DFT results

With PBEsol, we obtain for Al₄CSO₃ (space group Cmc2₁) a formation energy of -1.95 eV per atom.
Calculations on Ba₃OTe₂ (space group P3̄m1) with SevenNet-0 (machine-learned potential) yield a formation energy of -1.94 eV per atom.
Calculations on Sn₂HgZn₃Te₆ (space group P3m1) with MS0 (remark: doubtful: it includes the strain energy of another functional's geometry) yield a formation energy of -0.23 eV per atom.
Calculations on MgGaAlSeS2Te (space group P1) with r2SCAN yield a formation energy of -1.03 eV per atom.
Calculations on TaNb₂Ru₃Ni₃Cu₃ (space group P1̄) with rev-vdW-DF2 (remark: doubtful: it includes the strain energy of another functional's geometry) yield a formation energy of -0.16 eV per atom.
Calculations on Zr₃Ir₂AgAl₃ (space group P6̄2m) with PBEsol yield a formation energy of -0.70 eV per atom.
Calculations on ScV₂N₃ (space group Immm) with LDA (remark: doubtful: it includes the strain energy of another functional's geometry) yield a formation energy of -1.90 eV per atom.
With SevenNet-l3i5 (machine-learned potential), we obtain for Sn₄GeSi₃ (space group R3m) a formation energy of 0.14 eV per atom.